At the HSE level, Ba2FeF6 (Cmce) shows an electronic permittivity of 2.23, a refractive index of 1.49, a birefringence of 0.008, a reflectance below the gap of 0.039 and an electronic polarisability of 11.3 Å³ per formula unit.
At the r²SCAN level, Mg6Sn2Si (Immm) shows an electronic permittivity of 14.5, an ionic permittivity of 7.06, a refractive index of 3.81, a birefringence of 0.018, a reflectance below the gap of 0.341 and an electronic polarisability of 42.5 Å³ per formula unit.
At the HSE level, BaIn2Se2S2 (Cccm) shows an electronic permittivity of 5.17, a refractive index of 2.27, a birefringence of 0.314, a reflectance below the gap of 0.151 and an electronic polarisability of 28.7 Å³ per formula unit.
At the HSE level, CsYMo2O8 (P2/c) shows an electronic permittivity of 3.31, a refractive index of 1.82, a birefringence of 0.052, a reflectance below the gap of 0.084 and an electronic polarisability of 20.2 Å³ per formula unit.
According to HSE, Ba2IrNbO6 (Fm-3m) has an electronic permittivity of 5.85, a refractive index of 2.42, a birefringence of 0.000, a reflectance below the gap of 0.172 and an electronic polarisability of 19.7 Å³ per formula unit.
At the r²SCAN level, Na2Ca3Si3O10 (C2/c) shows an electronic permittivity of 2.64, an ionic permittivity of 4.21, a refractive index of 1.63, a birefringence of 0.033, a reflectance below the gap of 0.057 and an electronic polarisability of 20.0 Å³ per formula unit.
According to HSE, PtSi3P2 (P1) has an electronic permittivity of 15.2, a refractive index of 3.89, a birefringence of 0.201, a reflectance below the gap of 0.350 and an electronic polarisability of 20.3 Å³ per formula unit.
In the lab, HgGa2S4 (I-4) shows a refractive index of 2.5979 (at 549.5 nm, along c, 298 K) and a size of the birefringence of 0.06 (defect chalcopyrite, approximate). According to HSE, defect chalcopyrite HgGa2S4 (I-4) has an electronic permittivity of 5.71, a refractive index of 2.39, a birefringence of 0.056, a reflectance below the gap of 0.168 and an electronic polarisability of 23.4 Å³ per formula unit.
At the HSE level, CaNiPtO4 (Imma) shows an electronic permittivity of 4.44, a refractive index of 2.11, a birefringence of 0.349, a reflectance below the gap of 0.127 and an electronic polarisability of 11.1 Å³ per formula unit.
At the HSE level, Rb3PdF5 (P4/mbm) shows an electronic permittivity of 2.21, a refractive index of 1.49, a birefringence of 0.024, a reflectance below the gap of 0.038 and an electronic polarisability of 12.1 Å³ per formula unit.
When TiS2 (P-3m1) is measured, the electronic permittivity is 13.7 (in the basal plane, infrared reflectivity) and the refractive index is 3.79 (at 589 nm, only one index listed). According to r²SCAN and r²SCAN+rVV10, TiS2 (P63/mmc) (remark: has imaginary modes) has an electronic permittivity of 14.3, a refractive index of 3.78, a birefringence of 1.848, a reflectance below the gap of 0.338, an electronic polarisability of 12.4 Å³ per formula unit and a highest polar longitudinal frequency of 396 cm-1.
According to HSE, MgZnS2 (Cm) has an electronic permittivity of 4.36, a refractive index of 2.09, a birefringence of 0.021, a reflectance below the gap of 0.124 and an electronic polarisability of 10.6 Å³ per formula unit.